Calculated properties

1. Pb6Te2SSe3 [Cm]: WC (remark: doubtful: it includes the strain energy of another functional's geometry) energy of mixing ΔE_mix (reference states: Pb₂SSe and Pb₂TeSe, both in space group Cm) 11.75 meV/atom